First-principles data

* monoclinic Mn2Fe2PdPt [P2/m, No. 10]: HSE (remark: not the ground state) theoretical Eg 0.0 eV
* triclinic Zn2Sn2Bi2PAs [P1, No. 1]: GGA-PBEsol theoretical Eg 0.0 eV